Computed values

| Crystal | Symmetry | Case | Method | Calculated band-gap energy [eV] |
|---|---|---|---|---|
| orthorhombic GaInS2 | Pmn21 | - | DFT (LDA) | 1.67 |
| rhombohedral GaIn2N5Y2 | R-3m | biaxially strained by -2.25% in the (10-10) plane | evGW0@r²SCAN | 2.14 |
| orthorhombic Al2As3Ga2P | Fmm2 | biaxially strained by -1.5% in the (001) plane | optB88-vdW | 1.16 |
| Ir2NiCoAl4 | Cmmm | - | DFT (r2SCAN) | 0.00 |